MgNi₈Sn₄Sr (No. 97); r2SCAN; CIELAB lightness L* 72; CIE 1976 a* coordinate 0.00; colour coordinate b* 6; CIELAB chroma C* 6
Al₄IrRhY₂ (No. 38); r2SCAN; CIELAB lightness L* 78; CIE 1976 a* coordinate 3; colour coordinate b* 7; CIELAB chroma C* 8
AgNbO₄Rb₂ (No. 82); r2SCAN shifted to the HSE06 gap; static refractive index n(0) 1.80; high-frequency relative permittivity 3.25; n at 589 nm 1.84; optical anisotropy Δn in the long-wavelength limit 0.018; birefringence at 589 nm 0.020; Abbe number 35
Cl₆CsIn₂Pu (No. 1); r2SCAN+rVV10; nearest-neighbour Pu–Cl distance 2.72 Å; nearest-neighbour In–Cl distance 2.83 Å; nearest-neighbour Cs–Cl distance 3.33 Å
Cl₄Cs₂F₂V (No. 12); r2SCAN+U+rVV10; CBM effective mass 30.00 m₀
Au₅CuSc₆ (No. 65); r2SCAN; bare intraband plasma frequency ħω_p 4.46 eV; minimum unscreened ħω_p over polarizations 4.16 eV; lowest plasmon frequency 12.16 eV; localised surface plasmon Q factor (−ε_1/ε_2) for 633 nm light 0.55; solar absorptance α_s (opaque) 41 %; daylight transmittance of a 10 nm film 59 %
PdSiSn₂Sr (No. 107); r2SCAN; V_zz at the Sr nucleus 2.78 ×10²¹ V/m²; (V_xx − V_yy)/V_zz at the Sr site 0.00; magnitude of C_Q(Sr) 20.5 MHz; highest nuclear quadrupole resonance frequency of strontium 3.42 MHz; V_zz at the Pd nucleus -4.00 ×10²¹ V/m²; (V_xx − V_yy)/V_zz at the Pd site 0.00
C₄TaZr₃ (No. 65); r2SCAN; ρλ along the worst axis 15.0 ×10⁻¹⁶ Ω m²
Ba₈Bi₄O₁₇ (No. 8); r2SCAN shifted to the HSE06 gap; static refractive index n(0) 2.19; high-frequency relative permittivity 4.80; n at 589 nm 2.46; optical anisotropy Δn in the long-wavelength limit 0.064; birefringence at 589 nm 0.217; direct absorption onset at α = 1 μm⁻¹ 1.91 eV
KPdTl (No. 11); r2SCAN; formation enthalpy -0.2 eV atom⁻¹
SnZr₃ (No. 63); r2SCAN; V_zz at the Sn nucleus -2.26 ×10²¹ V/m²; (V_xx − V_yy)/V_zz at the Sn site 0.58
Na₂B₂O₄(OH)₄·6H₂O (No. 2); r2SCAN+SOC; energy separation of the spin-split valence bands 0.00 meV; linear-in-k valence-band spin-splitting parameter 0.00 eV Å; conduction-band spin splitting Δ_c 0.00 meV; conduction band spin splitting parameter α_c 0.00 eV Å
LaMnSe3 (Pnma); r2SCAN; magnetic moment 0.8 Bohr magnetons per atom
GeInNi (No. 216); r2SCAN; dip position in the reflection spectrum 700 nm; R at the reflectance dip 46 %
InLaOP (No. 166); HSE06; calculated direct band gap 2.41 eV; calculated energy gap including spin-orbit interaction 2.41 eV
BaCuLaTe₃ (No. 63); r2SCAN+rVV10; electron effective mass m_e* along the a direction 0.34 m₀; b-axis electron effective mass 0.81 m₀; c-axis electron effective mass 0.86 m₀